According to DFT-PBEsol, MoTa2Si6 [C222] has a density ρ of 8.268 g/cm^3, an average distance from each atom to its closest neighbor of 2.547 angstrom, an a-axis length of 4.693 angstrom, a lattice constant b of 8.215 angstrom, a cell length c of 6.526 angstrom and an average Mo-site bond length (10 nearest neighbors) of 2.657 angstrom.